Calculations on gaseous BCl2(OMe) (name: dichloro(methoxy)borane) with r²SCAN-D4//ωB97X-D3(BJ) (remark: not checked against measurements) yield a vertical ionization energy of 10.86 eV and an adiabatic ionization energy of 10.69 eV.

Calculations on gaseous RuCp(SiH3)(CO)2 (name: dicarbonyl(cyclopentadienyl)(silyl)ruthenium) with B2GP-PLYP-D3(BJ)//ωB97X-D3(BJ) (remark: not checked against measurements) yield a vertical ionization energy of 8.50 eV, an adiabatic ionization energy of 8.00 eV, an adiabatic electron affinity of 0.44 eV and an anion vertical detachment energy of 1.43 eV.

With ωB97M-V//ωB97X-D3(BJ), we obtain for gaseous As(OMe) (name: methoxoarsenic) (remark: not checked against measurements) a vertical ionization energy of 8.20 eV, an adiabatic ionization energy of 7.94 eV, a vertical electron affinity of 0.76 eV, an adiabatic electron affinity of 0.89 eV and an anion vertical detachment energy of 0.96 eV.

Calculations on gaseous La(SiH3)Cl2 (name: dichloro(silyl)lanthanum) with r²SCAN-D4//ωB97X-D3(BJ) (remark: not checked against measurements) yield a vertical ionization energy of 8.24 eV, an adiabatic ionization energy of 7.44 eV, a vertical electron affinity of 1.45 eV, an adiabatic electron affinity of 1.62 eV and an anion vertical detachment energy of 1.71 eV.

With r²SCAN-D4//ωB97X-D3(BJ), we obtain for gaseous VCp (name: (cyclopentadienyl)vanadium) a vertical ionization energy of 5.74 eV and an adiabatic ionization energy of 5.68 eV.

With CCSD(T)//ωB97X-D3(BJ), we obtain for gaseous GeCl2Br (name: bromodichlorogermyl radical) (remark: not checked against measurements) a vertical ionization energy of 9.38 eV, an adiabatic ionization energy of 8.30 eV, a vertical electron affinity of 2.99 eV, an adiabatic electron affinity of 3.85 eV and an anion vertical detachment energy of 4.50 eV.

Calculations on gaseous LaS (name: lanthanum monosulfide) with CCSD(T)//ωB97X-D3(BJ) (remark: not checked against measurements) yield a vertical ionization energy of 5.60 eV, an adiabatic ionization energy of 5.56 eV, a vertical electron affinity of 1.35 eV, an adiabatic electron affinity of 1.38 eV and an anion vertical detachment energy of 1.40 eV.

With B2GP-PLYP-D3(BJ)//ωB97X-D3(BJ), we obtain for gaseous furan a vertical ionization energy of 8.98 eV and an adiabatic ionization energy of 8.74 eV.

Calculations on gaseous AlCl(NHtBu) (name: (tert-butylamido)chloroaluminium) with r²SCAN-D4//ωB97X-D3(BJ) (remark: not checked against measurements) yield a vertical ionization energy of 7.99 eV, an adiabatic ionization energy (the cation is rearranged) of 6.62 eV, a vertical electron affinity of 1.03 eV, an adiabatic electron affinity of 1.51 eV and an anion vertical detachment energy of 1.96 eV.

With ωB97M-V//ωB97X-D3(BJ), we obtain for gaseous (SiMe2OMe)2O (name: 1,3-dimethoxytetramethyldisiloxane) a vertical ionization energy of 9.89 eV.

Calculations on gaseous SbI (name: antimony monoiodide) with PBE0-D3(BJ)//ωB97X-D3(BJ) (remark: not checked against measurements) yield a vertical ionization energy of 8.02 eV, an adiabatic ionization energy of 8.02 eV and an adiabatic electron affinity of 1.63 eV.

With ωB97M-V//ωB97X-D3(BJ), we obtain for gaseous InHBr (name: bromohydridoindium) (remark: not checked against measurements) a vertical ionization energy of 8.24 eV, an adiabatic ionization energy of 7.23 eV, a vertical electron affinity of 1.73 eV, an adiabatic electron affinity of 2.25 eV and an anion vertical detachment energy of 2.57 eV.

Calculations on gaseous Sr(allyl)2 (name: bis(allyl)strontium) with ωB97M-V//ωB97X-D3(BJ) (remark: not checked against measurements) yield a vertical ionization energy of 7.11 eV, an adiabatic ionization energy of 6.50 eV, an adiabatic electron affinity of 0.31 eV and an anion vertical detachment energy of 0.52 eV.

With r²SCAN-D4//ωB97X-D3(BJ), we obtain for gaseous AlH(NMe3) (name: hydrido(trimethylamine)aluminium) (remark: not checked against measurements) a vertical ionization energy of 6.34 eV and an adiabatic ionization energy of 6.00 eV.

Calculations on gaseous WFCl3 (name: trichlorofluorotungsten) with PBE0-D3(BJ)//ωB97X-D3(BJ) (remark: not checked against measurements) yield a vertical ionization energy of 8.49 eV, an adiabatic ionization energy of 8.17 eV, a vertical electron affinity of 1.34 eV, an adiabatic electron affinity of 2.19 eV and an anion vertical detachment energy of 3.37 eV.

With ωB97M-V//ωB97X-D3(BJ), we obtain for gaseous 4-ClC6H4NH2 (name: 4-chloroaniline) a vertical ionization energy of 7.92 eV and an adiabatic ionization energy of 7.58 eV.

Calculations on gaseous Al(acac) (name: (acetylacetonato)aluminium) with r²SCAN-D4//ωB97X-D3(BJ) (remark: not checked against measurements) yield a vertical ionization energy of 7.03 eV, an adiabatic ionization energy of 6.51 eV, a vertical electron affinity of 0.40 eV, an adiabatic electron affinity of 0.83 eV and an anion vertical detachment energy of 1.08 eV.

With ωB97M-V//ωB97X-D3(BJ), we obtain for gaseous MoOCl(OMe) (name: chloro(methoxo)oxomolybdenum) (remark: not checked against measurements) a vertical ionization energy of 8.73 eV, an adiabatic ionization energy of 8.30 eV, a vertical electron affinity of 1.41 eV, an adiabatic electron affinity of 1.59 eV and an anion vertical detachment energy of 1.75 eV.

With PBE0-D3(BJ)//ωB97X-D3(BJ), we obtain for gaseous SH(NEt2) (name: (diethylamido)hydridosulfur) (remark: not checked against measurements) a vertical ionization energy of 8.74 eV, an adiabatic ionization energy of 7.40 eV, an adiabatic electron affinity (the anion is in loosely held pieces) of 0.27 eV and an anion vertical detachment energy (the anion is in loosely held pieces) of 2.57 eV.

With ωB97M-V//ωB97X-D3(BJ), we obtain for gaseous P(iPr)Cl2 (name: dichloro(isopropyl)phosphine) a vertical ionization energy of 9.39 eV.

With ωB97M-V//ωB97X-D3(BJ), we obtain for gaseous GaH3(NMe3) (name: trihydrido(trimethylamine)gallium) (remark: not checked against measurements) a vertical ionization energy of 9.80 eV and an adiabatic ionization energy of 8.72 eV.

With B2GP-PLYP-D3(BJ)//ωB97X-D3(BJ), we obtain for gaseous AlH(PH3) (name: hydrido(phosphine)aluminium) (remark: not checked against measurements) a vertical ionization energy of 7.27 eV, an adiabatic ionization energy of 6.81 eV, a vertical electron affinity of 0.11 eV, an adiabatic electron affinity of 0.22 eV and an anion vertical detachment energy of 0.35 eV.

With B2GP-PLYP-D3(BJ)//ωB97X-D3(BJ), we obtain for gaseous CrO2Br (name: bromodioxochromium) (remark: not checked against measurements; the double hybrid and the other functionals disagree; spin-contaminated; an electronic state is unsure) a vertical ionization energy of 13.56 eV.

Calculations on gaseous Si(O)Me (name: methyloxosilicon) with CCSD(T)//ωB97X-D3(BJ) (remark: not checked against measurements) yield a vertical ionization energy of 8.83 eV, an adiabatic ionization energy of 8.14 eV, a vertical electron affinity of 1.65 eV, an adiabatic electron affinity of 1.94 eV and an anion vertical detachment energy of 2.07 eV.